First-principles data

HISS predicts that H interstitial defect in the vicinity of the orthorhombic Hf0.5Zr0.5O2(100)/a-SiO2 interface (0.9 Å inside a-SiO2 from interface 1, coordinated by 1 O (q = +1) or 1 Si (q = -1)) (remark: one site in one model; the same calculation in HSE06 missed its lab check) has a transition level above valence band of orthorhombic Hf0.5Zr0.5O2 (+1/-1) of 4.73 eV.